Computed values

amorphous HfO2 with 6.7 OH per nm², tetrakis(dimethylamido)hafnium adsorbed on a full inhibitor layer of FC6H4NH2 (bound by FC6H4NH2 + OH* → C6H5NF* + H2O; 3.3 per nm²), 1.19 nm² cell by transition-state theory on r²SCAN+rVV10 (remark: not checked against measurements; one patch of a glass that a learned potential made; with estimated vibrations) -> Arrhenius desorption activation energy of the intact molecule at 250 °C 0.75 eV, log10 of the prefactor of molecular desorption in s⁻¹ at 250 °C 19.1, log10[k_des,mol (s⁻¹)] at 150 °C 10.2, log10[k_des,mol (s⁻¹)] at 250 °C 11.9, log10[k_des,mol (s⁻¹)] at 350 °C 13.0